An interstitial H atom (H(i)) in beta-Si3N4 (P63/m, no. 176) (charge +1, C3 symmetry, local vibrational mode: the 2nd highest of 3, a bend or wag of H across its bond to N, 2-fold degenerate) was studied in HSE06 at r2SCAN's lattice, where its harmonic frequency equals 1380 cm^-1. Within LAK + defect scattering theory, Cl on Al's site in Al3Nb (I4/mmm) (the 2b Al site, D022 structure) (remark: not checked against measurements; only the initial slope, as a whole at.% may add far less; may not be converged with the cell's size) is found to have a direction-averaged residual resistivity per atomic percent in the dilute limit of 117 μΩ cm per at.%. Within HSE06, the Ca-H pair (Ca(Ga)–H(i)) in wurtzite GaN (P63mc, no. 186) (total magnetic moment 1 μB for q = +1 and 0 μB for q = 0) (remark: from an extrapolated curve; such values missed their lab check) is found to have a Franck–Condon shift d_FC in charge state +1, from the geometry of charge state 0 of 0.52 eV and a mean number of phonons emitted (Huang–Rhys factor) on relaxing in charge state +1 from the charge 0 geometry of 14. Within DD-r2SCAN, the Pd-H pair (Pd(Si)–H(i)) in Si-I (total magnetic moment 0 μB for q = +1 and 1 μB for q = 0) (remark: other motions may carry the capture; the carrier changes its orbital on the way; such barriers missed their lab check, and real ones can be far lower) is found to have a Marcus barrier height for hole trapping at the defect with charge 0 of 0.17 eV. gaseous AlH3(OH2) (name: aquatrihydridoaluminium) was studied in binary-encounter-Bethe (BEB) theory on Hartree-Fock orbitals with an ωB97M-V threshold (remark: not checked against measurements), where its ionization rate constant K_iz for Maxwellian electrons at T_e = 2 eV equals 2.5e-16 m³/s, its ionization rate constant K_iz for Maxwellian electrons at T_e = 3 eV equals 2e-15 m³/s, its ionization rate constant K_iz for Maxwellian electrons at T_e = 5 eV equals 1.2e-14 m³/s and its ionization rate constant K_iz for Maxwellian electrons at T_e = 10 eV equals 5.6e-14 m³/s. zinc blende Al0.83Sc0.17N with Gd on 8.33% of the cation sites (stress-free, one quasi-random Al36Sc8Gd4N48 cell) was studied in r2SCAN+rVV10 (remark: the same calculation in HSE06 missed its lab check; 4f levels left out), where its calculated bandgap energy (counting any defect levels) equals 3.28 eV. Within one-shot HSE06 on r2SCAN+rVV10 orbitals and geometries, a free-standing (100) film of 6 cation layers cut from polar orthorhombic (Pca21) HfO2 (polar axis c, in-plane lattice relaxed, with areas as cut, bare) (remark: not checked against measurements; the film left that phase as it relaxed, and what it became depends on the search; the k-mesh can miss a band edge) is found to have an energy from the valence band maximum to the vacuum level (average of both surfaces) of 9.28 eV, an electron affinity E_vac − E_C (avg. of both sides) of 3.29 eV and a calculated bandgap energy (counting any surface states) of 5.98 eV. Within ωB97X-D3(BJ), the first-order saddle point on the gas-phase ligand-exchange pathway from NbCl5 + Si2H6 to NbHCl4 + SiH3SiH2Cl (singlet PES) is found to have a d(Nb–Cl) of the breaking bond of 2.58 Å, a bond order (Mayer) of the Nb–Cl bond undergoing cleavage of 0.55, a d(Si–H) of the breaking bond of 1.75 Å, a bond order (Mayer) of the Si–H bond undergoing cleavage of 0.31, a Nb···H separation in the nascent bond of 1.78 Å and a Mayer bond order (MBO) of the Nb–H bond being formed of 0.59. Br in place of one Rh atom in the top plane of the stepped Rh(211) surface (Br relaxes off the site) was studied in rev-vdW-DF2, where its height of Br relative to the top atomic plane of the clean surface equals 1.35 Å, its shift of Br from its lattice site equals 2.24 Å, its nearest-neighbor Br–Rh distance equals 2.50 Å, its Bader charge on Br equals -0.28 e and its maximum host-atom displacement equals 0.10 Å. Within PBEsol on HSE06 geometries, interstitial H (charge +1; 4.8 Å into the monoclinic HfO2 from the interface; nearest its centre are H at 0.0 Å, O at 1.0 Å and O at 2.2 Å) in a stack of monoclinic HfO2(001) on amorphous SiO2 (remark: atoms' shifts narrowly missed their lab check; one small model of the interface) is found to have a defect-induced initial-state Hf 4f core-level shift for one atom 3.4 Å from the defect center of 0.20 eV. An In atom (bonded to 6 O; 3.19 Å from the defect) at an O vacancy holding one H (charge -1; as H on metal; the missing O was bonded to 1 In and 2 Ga; nearest metals Ga at 1.7 Å, Ga at 1.9 Å, In at 2.0 Å, In at 3.2 Å and Ga at 3.2 Å) in amorphous indium gallium oxide with an atomic In:Ga ratio of 3:1 was studied in HSE06 on r2SCAN geometries (remark: such values missed their lab check, which had only other elements; a learned potential made the glass; it may ionize in a larger cell; metals trap two of the electrons, and in HSE06 such forms are almost never as stable as charge +1), where its C_Q(¹¹⁵In) equals -298 MHz. the N-transfer step from adsorbed NHN to the Mo(321) surface, NHN* → NH* + N* was studied in optB88-vdW//rev-vdW-DF2 (remark: the same calculation in rev-vdW-DF2 missed its lab check), where its E_TS − E_IS, with the adsorbed reactant as initial state equals 0.11 eV. Within optB88-vdW//rev-vdW-DF2, the reaction Ru(acac)2(CO)2(g) + 3 AlH3(N(CH3)3)(g) → Ru(s) + 3 AlH2(acac)(g) + 3/2 N(CH3)3(g) + 3/2 HCN(g) + 4 H2(g) (acac: acetylacetonate) (remark: this method missed its lab check, putting depositions too far uphill) is found to have a ΔE_elec of reaction of -0.71 eV, a reaction free energy at 200 °C with each gas at 1 bar of -5.50 eV, a reaction free energy at 300 °C with each gas at 1 bar of -6.33 eV and a reaction free energy at 400 °C with each gas at 1 bar of -7.17 eV. An O atom (bonded to 2 In and 2 Zn at 1.91 to 2.43 Å) in amorphous In-Ga-Zn-O (In:Ga:Zn = 2:1:3) (defect-free, melt-quenched sample 1) was studied in LAK on r2SCAN geometries (remark: such values missed their lab check; a learned potential made the glass), where its oxygen-17 quadrupolar coupling C_Q equals -1.40 MHz. A surface W atom (bonded to 10 W, and to O and Cl of the adsorbate; 0.1 Å above the adsorbate-free surface's top heavy atom) beside intact adsorbed MoO2Cl2 on W(110) (clean surface) (0.88 nm⁻² coverage) was studied in r2SCAN ΔSCF on r2SCAN+rVV10 geometries (remark: its lab check passed, but had no case like this; partly dissociated, with a bond stretched by over 18%; at best metastable, as a reacted form is lower), where its W 4f7/2 core-level binding energy relative to E_F (calibrated against one experimental peak) equals 31.69 eV, its binding energy offset of the tungsten 4f7/2 photoemission peak from the substrate's own peak equals 0.30 eV, its W 4f7/2 core-level shift excluding final-state screening, relative to the same line of the substrate equals 0.47 eV and its final-state relaxation term in BE(W 4f7/2) − BE(substrate W 4f7/2) equals -0.17 eV. Within ωB97M-V//ωB97X-D3(BJ), loss of neutral CO from W(CO)3⁻ to form W(CO)2⁻ in the gas phase (remark: not checked against measurements; spin-contaminated) is found to have a dissociation energy (T = 0 K) of 2.71 eV. Within HSE06, the nitrogen-vacancy (NV) center (N(C)–V(C)) in diamond (C) (charge -1, spin 1, about C3v symmetry, nucleus: C with 3 C at 1.49 to 1.50 Å, with the most spin, mean of 3 alike) is found to have a smallest-magnitude principal value of the ¹³C hyperfine tensor of 109 MHz, a principal ¹³C hyperfine coupling constant of intermediate magnitude of 109 MHz, a ¹³C hyperfine tensor eigenvalue with the largest absolute value of 193 MHz and a core spin-polarisation contribution to the ¹³C Fermi contact term of -30.8 MHz. The reaction [C4H12NSi]* + Mo(cht)(CO)3 → [C4H12NSi]Mo(cht)(CO)2* + CO (Mo(cht)(CO)3 = tricarbonyl(cycloheptatriene)molybdenum) at a full inhibitor layer of bis(dimethylamino)dimethylsilane (bound by SiMe2(NMe2)2 + H* → SiC4H12N* + C2H7N; 2.1 per nm²), less one molecule per cell, on amorphous SiO2 with 4.1 OH per nm² (1.45 nm² cell) was studied in optB88-vdW//r2SCAN+rVV10 (remark: not checked against measurements; a lower path may exist; from a constrained structure, not a true saddle; one patch of a glass that a learned potential made; the constraint may raise the top; the reference layer relaxed to a lower form; the slab has a lower form), where its apparent barrier (transition state vs. separated reactants) equals 1.06 eV and its activation barrier relative to the adsorbed state equals 2.10 eV. Within transition-state theory on r2SCAN-D4//PBE0-D3(BJ) with Lindemann falloff, the gas-phase reaction Al(CH3CH(CH2)CH3)2Cl → Al(CH3CH(CH2)CH3)(CH3)Cl + CH3CHCH2 (remark: the same calculation in ωB97M-V missed its lab check on main-group rates) is found to have a log10 k (s⁻¹) at 300 °C in 100 Pa N2 of 1.2. An O atom (of a hydroxyl; neighbours Ga at 1.89 Å (which has 4 O), Zn at 2.02 Å (4 O); H at 0.973 Å; 0.97 Å from the defect) at interstitial H (charge +1; as a hydroxyl; nearest metals Ga at 2.4 Å, Zn at 2.5 Å, Ga at 2.7 Å, Ga at 3.4 Å and Zn at 3.5 Å) in a-InGaZnO4 at a low density of 5.24 g/cm³ (broadened by 1 eV, energy scale aligned to the experimental peak of ZnO) was studied in r2SCAN with a full core hole (remark: not checked against measurements; a learned potential made the glass), where its maximum cross-section σ_max of the 1st of 3 O K-edge absorption peaks equals 1.32 Mb, its σ_peak (O K-edge, 2nd of 3 peaks) equals 1.25 Mb and its O K-edge XANES intensity at the top of peak 3 of 3 (as a cross section) equals 0.44 Mb. An O atom (bonded to 1 In and 2 Ga at 1.83 to 2.14 Å) in amorphous In-Ga-Zn-O (In:Ga:Zn = 2:2:1) (defect-free, melt-quenched sample 7) was studied in r2SCAN (remark: such values missed their lab check; a learned potential made the glass; the sign means little, as η is near 1), where its oxygen-17 quadrupolar coupling C_Q equals -5.05 MHz and its electric-field-gradient (EFG) asymmetry η equals 0.96. Within r2SCAN, an O atom (neighbours Zn at 1.99 Å (which has 4 O), Zn at 1.99 Å (4 O), Zn at 2.08 Å (4 O), In at 2.08 Å (4 O); 2.57 Å from the defect) at interstitial H (charge -1; as H on metal; nearest metals Zn at 1.7 Å, Zn at 1.7 Å, Zn at 2.6 Å, In at 3.0 Å and Zn at 3.1 Å) in amorphous indium zinc oxide with an atomic In:Zn ratio of 1:3 (remark: not checked against measurements; a learned potential made the glass; usually not the lowest form at this charge; includes a lasting rearrangement of the glass; without the cell's charged background, about 0.2 eV higher per unit of positive charge; with the core hole its sign may differ) is found to have an initial-state chemical shift of the O 1s binding energy from its mean in the defect-free film of 0.18 eV and a defect-induced initial-state shift in the O 1s binding energy of the same atom of 0.42 eV. Within r2SCAN+rVV10, a rutile TiO2/HfO2 (001) superlattice (1 and 3 cation planes in turn, stress-free, space group Cmmm) (remark: not checked against measurements) is found to have a fractional contribution of oxygen to the valence band edge of 0.99, a CBM Ti fraction of 0.76, a CBM Hf fraction of 0.17 and a CBM O fraction of 0.07. the gas-phase dissociation SiHFBr2⁺ → SiHBr2 + F⁺ was studied in ωB97M-V//ωB97X-D3(BJ) (remark: not checked against measurements), where its dissociation energy (T = 0 K) equals 13.38 eV. Within LDA + Kubo-Greenwood on PBEsol geometries, randomly distributed O interstitials in NiSi (Pnma, no. 62) (c = 12.0/100 per lattice site, no phonons, direction-averaged) (remark: not checked against measurements; a cell changed shape, which a film might not allow; not fully relaxed) is found to have a ρ_0 of 162 micro-ohm cm and a residual electrical resistivity normalized by defect concentration of 14 μΩ cm per % of sites. Within B3LYP-D4/C-PCM, the first transition state in the aqueous cleavage of the Si-N bond of Si(CH3)2(NH2)-NHSiH3 (a cluster model of SiCN) by HF with H3O⁺ (3 further explicit waters, etchant at 1 mol/L, its parts already together, associative path; at this point: Si-F forms and H transfer) is found to have an interatomic distance r(Si-N) for the bond to the departing group of 1.746 Å, an imaginary frequency (absolute value) of 161 cm^-1, an interatomic distance r(Si-F) for the developing bond of 2.337 Å and an angle between the incoming and leaving groups at the reaction center of 79 deg. Within rev-vdW-DF2, the Cl-transfer step from adsorbed SiCl2CH3 to the Ni(111) surface, SiCl2CH3* → SiClCH3* + Cl* (remark: not checked against measurements) is found to have a ΔE of reaction with adsorbates at infinite separation of -0.56 eV. gaseous SiBr(OMe) (name: bromo(methoxo)silicon) was studied in binary-encounter-Bethe (BEB) theory on Hartree-Fock orbitals with an ωB97M-V threshold (remark: not checked against measurements), where its total electron impact ionisation cross-section at 10 eV equals 0.0953 Å², its total electron impact ionisation cross-section at 12 eV equals 0.663 Å², its total electron impact ionisation cross-section at 15 eV equals 2.14 Å², its total electron impact ionisation cross-section at 20 eV equals 4.68 Å², its total electron impact ionisation cross-section at 30 eV equals 8.14 Å² and its total electron impact ionisation cross-section at 50 eV equals 10.8 Å². the association complex formed by MoOCl3 and SiH2I2 in the gas phase before they exchange ligands to yield MoOCl2I and SiH2ClI (doublet state) was studied in PW6B95-D3(BJ)//ωB97X-D3(BJ) (remark: not checked against measurements), where its H(298 K) − ΣH(free reactants, 298 K) equals -37.7 kJ/mol. Within HSE06, a Si atom (bonded to 4 O at 1.61 to 1.65 Å; 6.7 Å into the amorphous SiO2 from the interface) in a stack of (001)-oriented monoclinic ZrO2 on amorphous SiO2 (remark: one small model of the interface) is found to have a ground-state IAO charge of Si of 1.86 e. Within PBEsol on rescaled r2SCAN geometries, a free-standing (110) slab, 0.44 nm thick, of Au (Fm-3m, no. 225) (conduction along [001] at 300 K, 3 atomic planes thick) (remark: not checked against measurements) is found to have a Sharvin conductance per unit width with E_F shifted by -0.2 eV of 4.78 G₀/nm, a Sharvin conductance per unit width with E_F shifted by -0.1 eV of 4.94 G₀/nm, a Sharvin conductance per unit width with E_F shifted by +0.1 eV of 5.20 G₀/nm and a Sharvin conductance per unit width with E_F shifted by +0.2 eV of 5.30 G₀/nm. In2O3 (Ia-3) with Sc on 3.12% of the In sites (9.5×10²⁰ cm⁻³) (periodic array of neutral dopants, site beside 6 O, at the undoped r2SCAN lattice, site symmetry 2, no spin-orbit coupling) was studied in HSE06 on r2SCAN geometries (remark: not checked against measurements; another form is close in energy, and other methods may prefer it), where its M_rms·V_cell for dopant scattering of electrons (q = 0.62 Å⁻¹, states 1.21 eV from E_c) equals 54 eV Å³.